Calculated properties

hydroxylated m-HfO2(-111) slab with 2.3 singly coordinated and 2.3 bridge-bonded OH groups per nm² of surface, Ta atom (in C8H20N2OTa; bonded to 2 N and O, and to 2 O of the surface) of the adsorbed product of the step O-Ta(NtBu)(NEt2)2* + H2O → O-Ta(NtBu)(NEt2)(OH)* + HNEt2 (earlier: Ta(NtBu)(NEt2)3 binds at O-H and loses NEt2 as HNEt2), adsorbed at an areal density of 0.76/nm²
functional: r2SCAN on r2SCAN+rVV10 geometries
remark: the product may have lower forms
ground-state partial charge on Ta from Bader analysis: 2.65 e
QTAIM charge of Ta in the presence of the core hole, including the hole's charge: 2.44 e
ΔN_Bader of the adsorbate (core-hole state minus ground state, overestimates charge transfer): 0.48